Calculated properties

crystal; case; method; remark; result
SiH2I2 adsorbate on a clean NiSi(010) substrate, space group Pnma (No. 62, standard setting), b shortest; intact molecule, surface coverage 0.89 nm^-2; r2SCAN+rVV10; "not checked against measurements; partly dissociated, with a bond stretched by over 18%; the thin slab distorts; the surface is metastable, as it has a lower form; at best metastable, as a reacted form is lower in r2SCAN+rVV10"; adsorption energy (negative if bound) -2.45 eV
SiH3Br* on Mo(111); -; RPBE//rev-vdW-DF2; the same calculation in rev-vdW-DF2 missed its lab check; "adsorption energy (negative if bound) -1.27 eV; formation energy (against SiH4(g), HBr(g) and H2(g)) -1.95 eV"
atomic H adsorbed on bare IrO2(110); coverage 0.83 per nm²; r2SCAN+rVV10; "this method missed its lab check; the thin slab distorts"; "adsorption energy (negative if bound) -3.82 eV; adsorption energy (against half a free H2 molecule) -1.48 eV"
CoCp2 adsorbed on bare α-Al2O3(0001); intact molecule, surface coverage 0.73 nm^-2; ωB97M-V//r2SCAN+rVV10; "not checked against measurements; partly dissociated, with a bond stretched by over 18%; a dense layer's value rather than a lone molecule's"; adsorption energy (negative if bound) -1.68 eV
Ru(EtCp)(dmpd) adsorbed on Ru(10-15); dmpd: 2,4-dimethylpentadienyl; r2SCAN+rVV10//rev-vdW-DF2; the same calculation in rev-vdW-DF2 missed its lab check; "adsorption energy (negative if bound) -4.70 eV; formation energy (against Ru(s), CH4(g) and H2(g)) 11.09 eV"
ZrCl4 adsorbed on α-cristobalite SiO2(101) with 4.9 Si-CH3 per nm²; coverage 0.61 per nm², intact; RPBE-D3//r2SCAN+rVV10; not checked against measurements; adsorption energy (negative if bound) -0.37 eV
Cl atom adsorbed on bare TaC(100); 0.78/nm² coverage; vdW-DF2; the same calculation in r2SCAN+rVV10 missed its lab check; "adsorption energy (negative if bound) -3.68 eV; adsorption energy (against half a free Cl2 molecule) -2.54 eV"
aniline adsorbed on Si0.5Ge0.5(100), with OH on each dimer's Si and H on its Ge, on alternate sides of the row; intact molecule, surface coverage 0.82 nm^-2; HSE06-D3//r2SCAN+rVV10; "not checked against measurements; one random arrangement of the alloy"; adsorption energy (negative if bound) -0.82 eV
O3 adsorbed on hydroxylated monoclinic HfO2(001), with 7.6 bridging OH per nm²; coverage 0.95 per nm², intact; rev-vdW-DF2//r2SCAN+rVV10; not checked against measurements; adsorption energy (negative if bound) -0.59 eV
Ni(Me-amd)2 adsorbed on Al/Ni-terminated NiAl(110) precovered with 21.9 Ni per nm²; 1.64 nm² cell, Me-amd: N,N'-dimethylacetamidinate; r2SCAN+rVV10//rev-vdW-DF2; "the same calculation in rev-vdW-DF2 missed its lab check on clean surfaces; the surface itself rearranges; may include the slab's own magnetism; the program warned about an electronic state"; adsorption energy (negative if bound) -4.18 eV
O3 on the hydroxylated (001) facet of anatase-phase TiO2 carrying 4.7 terminal OH groups per nm²; intact molecule, surface coverage 0.78 nm^-2; rev-vdW-DF2//r2SCAN+rVV10; "not checked against measurements; the real surface's reconstruction is left out"; adsorption energy (negative if bound) -0.26 eV
SiH3(NiPr2) adsorbate on Si(111) with a complete Si–H termination layer; intact molecule, surface coverage 0.87 nm^-2; HSE06-D3//r2SCAN+rVV10; not checked against measurements; adsorption energy (negative if bound) -0.54 eV
Ir(CH2CHCH2)3(ads) on IrAl(110) with Al/Ir termination; -; optB88-vdW//rev-vdW-DF2; the same calculation in rev-vdW-DF2 missed its lab check; "adsorption energy (negative if bound) -0.77 eV; formation energy (against Ir(s), CH4(g) and H2(g)) 9.92 eV"
RuCp2 adsorbed on bare wurtzite ZnO(10-10); intact molecule, surface coverage 0.75 nm^-2; HSE06-D3//r2SCAN+rVV10; not checked against measurements; adsorption energy (negative if bound) -1.07 eV
pyrrole adsorbed on bare C54-TiSi2(001); coverage 0.64 per nm², intact; r2SCAN+rVV10; "not checked against measurements; the thin slab distorts; the surface is metastable, as it has a lower form"; adsorption energy (negative if bound) -1.33 eV
RhCl(CO)2 adsorbed on Rh(211); -; RPBE//rev-vdW-DF2; "the same calculation in rev-vdW-DF2 missed its lab check; some starts fell apart, so it may be short-lived"; "adsorption energy (negative if bound) -2.63 eV; formation energy (against Rh(s), CH4(g), H2O(g), HCl(g) and H2(g)) 2.00 eV"